Simulation summary

At the TPSSh level, ordered CaMo0.5W0.5O4 (space group No. 82) (superlattice period 1 + 1) shows a computed band gap of 4.60 eV.